* Ag substituting for Cu at the (211) twin boundary in θ-CuAl2, 1.36 solute atoms per nm²: PBEsol + Landauer transport (remark: the same calculation in r2SCAN missed its lab check on pure metals' clean boundaries; may include another fault beside the boundary; may not be converged) added area-specific resistance vs. the undoped boundary 0.004 fΩ m², resistance–area product (RA) 0.870 fΩ m², mean electron reflection probability 46.2 %, G/A (Landauer) 0.5307 ×10¹⁵ S/m²
* Si at the Σ7 (321)[-111] symmetric tilt grain boundary in bcc W, substituting for W, 1.06 solute atoms per nm²: r2SCAN + Landauer transport (remark: this method missed its lab check on pure metals' clean boundaries; may not be converged) added area-specific resistance vs. the undoped boundary 0.19 fΩ m², resistance–area product (RA) 1.37 fΩ m², mean electron reflection probability 53.2 %, G/A (Landauer) 0.3894 ×10¹⁵ S/m²
* hcp Ru (213̄1) twin grain boundary with F solute atoms, substituting for Ru, 1.07 solute atoms per nm²: PBEsol + Landauer transport (remark: the same calculation in r2SCAN missed its lab check on pure metals' clean boundaries; may not be converged) added area-specific resistance vs. the undoped boundary 0.070 fΩ m², resistance–area product (RA) 0.837 fΩ m², mean electron reflection probability 55.8 %, G/A (Landauer) 0.6671 ×10¹⁵ S/m²
* Σ3 (111) symmetric tilt grain boundary about the [11̄0] axis in CsCl-type RuAl, with Ag substituting for Ru, 6.49 solute atoms per nm²: r2SCAN + Landauer transport (remark: this method missed its lab check on pure metals' clean boundaries; the solute hardly binds there; the solute's site lies off the boundary plane; may not be converged) added area-specific resistance vs. the undoped boundary 0.42 fΩ m², resistance–area product (RA) 1.92 fΩ m², mean electron reflection probability 72.7 %, G/A (Landauer) 0.3785 ×10¹⁵ S/m²
* Sn impurity in a Σ7 [1̄11](321) symmetric tilt boundary of BCC Mo, substituting for Mo, 1.08 solute atoms per nm²: PBEsol + Landauer transport (remark: the same calculation in r2SCAN missed its lab check on pure metals' clean boundaries; may not be converged) added area-specific resistance vs. the undoped boundary 0.055 fΩ m², resistance–area product (RA) 0.793 fΩ m², mean electron reflection probability 49.4 %, G/A (Landauer) 0.6233 ×10¹⁵ S/m²
* Ta at the fcc Cu Σ27 (115) symmetric tilt boundary about [11̄0], substituting for Cu, 3.01 solute atoms per nm²: r2SCAN + Landauer transport (remark: this method missed its lab check on pure metals' clean boundaries; may depend on the cell's size; may not be converged) added area-specific resistance vs. the undoped boundary 0.334 fΩ m², resistance–area product (RA) 0.455 fΩ m², mean electron reflection probability 33.9 %, G/A (Landauer) 0.7459 ×10¹⁵ S/m²
* substitutional Cu on the Si sublattice at the Σ3 (112)[11̄0] symmetric tilt boundary in fluorite CoSi₂, 2.89 solute atoms per nm²: LAK + Landauer transport (remark: the same calculation in r2SCAN missed its lab check on pure metals' clean boundaries; may not be converged) added area-specific resistance vs. the undoped boundary 0 fΩ m², resistance–area product (RA) 1.80 fΩ m², mean electron reflection probability 59.3 %, G/A (Landauer) 0.3288 ×10¹⁵ S/m²
* Σ5 (210)[001] symmetric tilt GB in CsCl-type NiAl with Ti on Ni sites, 1.36 solute atoms per nm²: PBEsol + Landauer transport (remark: the same calculation in r2SCAN missed its lab check on pure metals' clean boundaries; may not be converged) added area-specific resistance vs. the undoped boundary 0.336 fΩ m², resistance–area product (RA) 1.12 fΩ m², mean electron reflection probability 53.4 %, G/A (Landauer) 0.4770 ×10¹⁵ S/m²
* Ta at the Σ9 (221)[11̄0] symmetric tilt grain boundary in fcc Ir, substituting for Ir, 4.51 solute atoms per nm²: PBEsol + Landauer transport (remark: the same calculation in r2SCAN missed its lab check on pure metals' clean boundaries; may not be converged) added area-specific resistance vs. the undoped boundary 0.277 fΩ m², resistance–area product (RA) 0.888 fΩ m², mean electron reflection probability 63.7 %, G/A (Landauer) 0.7172 ×10¹⁵ S/m²
* Mn-for-Sc substitution at the Σ3 (112)[11̄0] STGB of L1₂-ordered Al₃Sc, 1.22 solute atoms per nm²: LDA + Landauer transport (remark: the same calculation in r2SCAN missed its lab check on pure metals' clean boundaries; what a magnetic solute adds depends strongly on the functional; may not be converged) added area-specific resistance vs. the undoped boundary 0.17 fΩ m², resistance–area product (RA) 1.90 fΩ m², mean electron reflection probability 51.7 %, G/A (Landauer) 0.2717 ×10¹⁵ S/m²
* Ta at the Σ9 (221)[11̄0] symmetric tilt grain boundary in fcc Rh, substituting for Rh, 1.15 solute atoms per nm²: r2SCAN + Landauer transport (remark: this method missed its lab check on pure metals' clean boundaries; may not be converged) added area-specific resistance vs. the undoped boundary 0.051 fΩ m², resistance–area product (RA) 0.455 fΩ m², mean electron reflection probability 50.7 %, G/A (Landauer) 1.113 ×10¹⁵ S/m²
* Ru substituting for Si at the (101) twin boundary in C54 TiSi₂, 1.24 solute atoms per nm², with a the shortest axis and c the longest: PBEsol + Landauer transport (remark: the same calculation in r2SCAN missed its lab check on pure metals' clean boundaries; may not be converged) added area-specific resistance vs. the undoped boundary 0.361 fΩ m², resistance–area product (RA) 1.33 fΩ m², mean electron reflection probability 46.1 %, G/A (Landauer) 0.3464 ×10¹⁵ S/m²
* (111)-twinned MnP-type NiSi with Ni replaced by P at the twin boundary, 0.88 solute atoms per nm²: r2SCAN + Landauer transport (remark: this method missed its lab check on pure metals' clean boundaries; may not be converged) added area-specific resistance vs. the undoped boundary -0.14 fΩ m², resistance–area product (RA) 1.41 fΩ m², mean electron reflection probability 46.4 %, G/A (Landauer) 0.3281 ×10¹⁵ S/m²
* Mg-decorated Σ5 (310)[001] symmetric tilt GB in face-centred cubic Al, substituting for Al, 3.96 solute atoms per nm²: LAK + Landauer transport (remark: the same calculation in r2SCAN missed its lab check on pure metals' clean boundaries; may not be converged) added area-specific resistance vs. the undoped boundary 0.12 fΩ m², resistance–area product (RA) 0.471 fΩ m², mean electron reflection probability 39.9 %, G/A (Landauer) 0.8482 ×10¹⁵ S/m²